Calculated properties

Task: estimate the BSE on r²SCAN result for (ClF2)(PF6) (space group #15).
Answer: chlorine K-edge XANES linear dichroic signal 2.06 Mb and BSE core-exciton binding energy of the first Cl K-edge peak 7.1 eV